DFT results

According to MN12-SX, tetragonal AgCu (P4/mmm) has a N(E) within ~0.2 eV of E_F of 0.230 states/eV per atom.
At the PBEsol+SOC level, tetragonal MnPtCu2 (P4/mmm) shows a N(E) within ~0.2 eV of E_F of 0.347 states/eV per atom, a highest spin magnetic moment among all atomic sites of 3.791 μB and a max. abs. orbital moment on a single atom of 0.042 μB.